Simulation summary

formula  space group  functional  result
ZrMn4Si2  P4_2/mnm  DFT-r2SCAN  interband ε2 (3 eV) 14; interband ε2 (5 eV) 9.6
Bi2CoPd3O8  P-1  r²SCAN+U  unscreened plasma energy of free electrons 2.36 eV; least unscreened plasma energy over polarisations 0.57 eV; lowest plasmon 9.53 eV; sunlight absorbed by an opaque piece 67 %; daylight through a 10 nm film 59 %; width of hyperbolic range 0.97 eV
LaMgIn4O8  R3m  DFT-r2SCAN  mean Bader charge (La) 2.09 e; mean Bader charge (Mg) 1.76 e; mean Bader charge (In) 1.79 e; mean Bader charge (O) -1.37 e
Rh4Pd2Sn2B  I4/mmm  DFT-r2SCAN  unscreened plasma energy of free electrons 2.36 eV; least unscreened plasma energy over polarisations 1.86 eV; lowest plasmon 17.70 eV; plasmonic quality −ε1/ε2 at 633 nm 0.26; sunlight absorbed by an opaque piece 37 %; daylight through a 10 nm film 21 %
Er2Cu2In  P4/mbm  DFT-r2SCAN  nearest neighbours (Cu–Cu) 2.53 Å; nearest neighbours (Er–Cu) 2.85 Å; nearest neighbours (Cu–In) 2.96 Å
TlCaTiBr6  C2/c  r²SCAN+U+rVV10  nearest neighbours (Ti–Br) 2.59 Å; nearest neighbours (Ca–Br) 2.86 Å; nearest neighbours (Tl–Br) 3.24 Å
Sc8CP3Te4  R-3m  DFT-r2SCAN  formation energy -1.4 eV/atom
Zr4CuGe  I422  DFT-r2SCAN  electrons per atom (filled shells, Ge 4p) 3.2; band centre from the Fermi level (filled shells, Ge 4p) -2.80 eV